First-principles data

VSnS₄ in C2/m, #12, 2D form, 2 layers
functional: r2SCAN+rVV10
cleaving energy: 0.28 J/m²

ordered InSe₀.₅S₀.₅ in R3m, #160, 2D form, 3 layers
functional: PBE+D3(BJ)
cleaving energy: 0.31 J/m²

PbSnO2 in P4/nmm, sheet, 4 layers
functional: PET-OMAD-S+D3(BJ) (machine-learned potential)
cleaving energy: 0.85 J/m²

3R-MoS₂, 2D form, 1 layer
functional: PBE+D3(BJ)
cleaving energy: 0.53 J/m²

ordered SnS₀.₅Se₀.₅ in Amm2, #38, 2D form, 2 layers
functional: r2SCAN+rVV10
cleaving energy: 0.51 J/m²

ZrTiS₂Se₂ in Pm, #6, 2D form, 2 layers
functional: PBE+D3(BJ)
cleaving energy: 0.51 J/m²

TaS₂ in R3̄m, #166, 2D form, 3 layers
functional: PBE+D3(BJ)
cleaving energy: 0.59 J/m²

Hf₂ZrS₅Se in Cm, #8, 2D form, 1 layer
functional: PBE+D3(BJ)
cleaving energy: 0.40 J/m²

CrI₃ in P3₁12, #151, 2D form, 2 layers
functional: MACE-MPA-0+D3(BJ) (machine-learned potential)
cleaving energy: 0.28 J/m²

ZnSnBr₆ in R3, #146, 2D form, 1 layer
functional: PBE+D3(BJ)
cleaving energy: 0.20 J/m²

Hf₂ZrTi₂S₁₀ in C2, #5, 2D form, 1 layer
functional: PBE+D3(BJ)
cleaving energy: 0.44 J/m²

alpha-GeSe in Pnma, sheet, 2 layers
functional: rev-vdW-DF2
cleaving energy: 0.50 J/m²